Simulation summary

| formula | space group | case | functional | remark | change in cell volume [%] |
|---|---|---|---|---|---|
| TaMo8 | I4/mmm | at 4.5 GPa | r2SCAN meta-GGA | - | -1.631 |
| CoAu5In2Bi2 | P3m1 | at 0.5 GPa | r2SCAN meta-GGA | - | -0.593 |
| SrAuAl2Ge | I4mm | at 1 GPa | r2SCAN meta-GGA | - | -1.262 |
| Zr2CuAsP | P3m1 | at 7.5 GPa | r2SCAN meta-GGA | doubtful: the cell may not be fully relaxed | -4.985 |
| LaInS2 | R-3m | at 1 GPa | HSE06 hybrid DFT | - | -2.296 |
| Ti2WPt3 | P3m1 | at 3 GPa | DFT (PBEsol) | - | -1.270 |
| Sc3Ag3VTe8 | R-3m | at 3 GPa | DFT (PBEsol) | - | -4.912 |
| Mn3Si2Te6 | P-31c | at 3 GPa | DFT (PBEsol) | not the ground state | -10.59 |
| Ca2In | Cmcm | at 3 GPa | r2SCAN meta-GGA | doubtful: the cells may differ in a second way, such as a distortion that only some of them made, so their differences needn't come from the stated change | -11.41 |
| Y2CoNi4Si3 | P-4m2 | at 2 GPa | DFT (PBEsol) | - | -1.265 |
| Y2Sc2O | P4/mmm | at 4 GPa | r2SCAN meta-GGA | - | -5.281 |
| α-WCl6 | - | at 6 GPa | HSE06+D3 | - | -26.15 |
| Hf2ZrNbS8 | P3m1 | at 2 GPa | r2SCAN+D3(BJ) | - | -4.690 |
| Ni2AuSn4 | R-3m | at 16 GPa | r2SCAN meta-GGA | - | -10.99 |
| Ti3GaN2 | P63/mmc | at 2.5 GPa | r2SCAN meta-GGA | - | -1.244 |
| Al2SbP | I-42d | at 1 GPa | HSE06 hybrid DFT | - | -1.522 |